DFT results

HSE06 on r²SCAN geometries gives an O atom (bonded to 2 In and 2 Zn; 3.53 Å from the defect) at an O vacancy (charge 0; the missing O was bonded to 2 In, 1 Ga and 1 Zn; nearest metals Ga at 1.6 Å, Zn at 1.7 Å, In at 2.5 Å, In at 3.2 Å and Ga at 3.8 Å) in amorphous InGaZnO4 of low density (5.24 g/cm³) (remark: such values missed their lab check; a learned potential made the glass) a C_Q (e²qQ/h) of ¹⁷O of 1.26 MHz.